Simulation summary

Q: What does rev-vdW-DF2 give for S at a subsurface interstitial site of the Al/Co-terminated CoAl(110) surface (1.5 S atoms/nm², most stable site 2.15 to 4.3 Å deep) (remark: magnetic, but relaxed without spin; metastable, as a structure with a displaced host atom lies lower)?
A: The z(S) − z(top atoms of clean surface) is -2.96 Å, the shortest S–Co distance is 1.99 Å, the shortest S–Al distance is 2.17 Å and the partial charge on S from Bader analysis is -1.52 e.